formula, case, theory, remark, adsorption energy before reaction (negative if bound) [eV], reaction energy (from the separated reactants to the separated products) [eV], "reaction energy (from the separated reactants to the separated products, at the best site found) [eV]", "reaction energy (from the separated reactants to the adsorbed products, before desorption) [eV]", desorption energy of the gaseous product [eV]
α-cristobalite SiO2(101) with 4.9 single silanols per nm², "reaction O-W(NtBu)2(NMe2)* + H2O2 → O-W(NtBu)2(OOH)* + HNMe2 (co-reactant's ligand exchange; following O-H* + W(NtBu)2(NMe2)2 → O-W(NtBu)2(NMe2)* + HNMe2; the grafted W is bonded to one O of the surface), 1.63 nm² cell", r²SCAN+rVV10, not checked against measurements, -0.80, -0.09, -0.26, -1.10, 1.01